Simulation summary

With PBEsol ΔSCF on r2SCAN+rVV10 geometries, we obtain for a surface Cu atom (bonded to H and 9 Cu; level with the adsorbate-free surface's top heavy atom; one of 3 alike) beside the adsorbed product of the step NH3 → NH2* + H* (NH3 dissociates at a bond to H) on bare Cu(111) slab (coverage 1.14 per nm²) (remark: the product may have lower forms) an EB(Cu 2p3/2) (EF = 0, calibrated to one experimental line) of 932.72 eV and a Cu 2p3/2 binding energy shift relative to the substrate peak of -0.10 eV.